Computed values

At the SG4 level, CaLa2InO in P4/mmm shows a V/N of 24.4 Å³ per atom. At the MS-PBEl level, ZrMgN₂ in #141 (under biaxial strain of -3% in the (001) plane) shows a V/N of 11.2 Å³ per atom. At the GFN1-xTB (tight binding) level, Al₃Ga₂InAs₆ in #25 shows a V/N of 23.0 Å³ per atom. At the PBEsol level, VB₃ in #166 shows a V/N of 8.2 Å³ per atom. At the r²SCAN level, NiCo₂RuSi₈ in #123 (under biaxial strain of +2% in the (001) plane) shows a V/N of 13.3 Å³ per atom. According to PBEsol, Zn₂Hg₂MgTe₅ in #160 has a V/N of 31.6 Å³ per atom. According to r²SCAN, Hf₄SrBa₃O₁₂ in #38 (under biaxial strain of +3.6% in the (001) plane) (remark: doubtful) has a V/N of 15.1 Å³ per atom. At the HSE06 level, K2TaBiO6 in Fm-3m shows a V/N of 13.4 Å³ per atom. At the PBEsol level, CaLa₂CSn in #123 shows a V/N of 26.3 Å³ per atom. According to r²SCAN, AgPdYMg in #216 has a V/N of 20.0 Å³ per atom. At the LDA level, FeFrF₆ in #148 shows a V/N of 15.0 Å³ per atom. At the HSE06 level, InBSb2 in P-4m2 shows a V/N of 25.5 Å³ per atom.